DFT results

CoPtNi2 (R3m) by EAM (force field) → elastic constant C44 57.23 GPa, Poisson's ratio (Hill average) 0.348, longitudinal speed of sound in a polycrystal 4.489 km/s, transverse speed of sound in a polycrystal 2.169 km/s, elastic Debye temperature 317.8 K
Zn5S2Se2Te (I-4m2) by PET-OMat-S (machine-learned potential) → elastic constant C44 36.80 GPa, Poisson's ratio (Hill average) 0.291, longitudinal speed of sound in a polycrystal 4.413 km/s, transverse speed of sound in a polycrystal 2.397 km/s, elastic Debye temperature 278.8 K
platinum (Pt) by DFT (PBEsol) → elastic constant C44 87.46 GPa [experiment: C44 = 76.5 GPa (single crystal, 300 K)]
Cd3S2Se (P-3m1) by MACE-MPA-0 (machine-learned potential) → elastic constant C44 30.04 GPa, Poisson's ratio (Hill average) 0.310, longitudinal speed of sound in a polycrystal 4.120 km/s, transverse speed of sound in a polycrystal 2.162 km/s, elastic Debye temperature 257.7 K
ordered HgS0.75Se0.25 (P3m1) by r2SCAN meta-GGA → elastic constant C44 11.77 GPa, Poisson's ratio (Hill average) 0.384, longitudinal speed of sound in a polycrystal 3.141 km/s, transverse speed of sound in a polycrystal 1.365 km/s, elastic Debye temperature 153.2 K
IrCo3Si4 (R3) by DFT (PBE) → elastic constant C44 95.24 GPa, Poisson's ratio (Hill average) 0.312, longitudinal speed of sound in a polycrystal 6.420 km/s, transverse speed of sound in a polycrystal 3.354 km/s, elastic Debye temperature 493.0 K
Nb4VSi (P4/mcc) by MACE-MPA-0 (machine-learned potential) → elastic constant C44 63.45 GPa, Poisson's ratio (Hill average) 0.364, longitudinal speed of sound in a polycrystal 5.374 km/s, transverse speed of sound in a polycrystal 2.486 km/s, elastic Debye temperature 324.9 K
PtPdTe2Se2 (P3m1) by PET-MAD-S 1.6 (machine-learned potential) → elastic constant C44 18.54 GPa